First-principles data

Within optB88-vdW on rev-vdW-DF2 geometries, an ordered monolayer of the carboxylic acid C7H6O2 (R-COOH → RCOO* + H*, R = phenyl, H* on a surface anion) on clean rutile TiO2(110) slab (5.23 × 10¹⁴ molecules/cm², 2 per cell) (remark: this kind of calculation missed its lab check; sensitive to the slab's thickness; such changes were mostly too negative; not every molecule is bonded to the surface; protons moved, so the layer isn't quite the equation's product) is found to have a coating-induced vacuum level shift without band bending of -2.46 eV.